Calculated properties

When the complex formed by an yttrium dopant on a hafnium site and a lutetium dopant on a hafnium site (YHf–LuHf) in monoclinic hafnium dioxide (charge -1, spin 1/2, about C1 symmetry, nucleus: O with 2 Hf at 1.99 to 2.11 Å and 1 Y at 2.17 Å, 2.92 Å from the atom with the most spin) is calculated with r2SCAN on HSE06 geometries (remark: this charge is never the stable one), the ¹⁷O quadrupole coupling constant is -1.19 MHz and the spin density integrated over the atom's Voronoi cell is 0.037 electrons.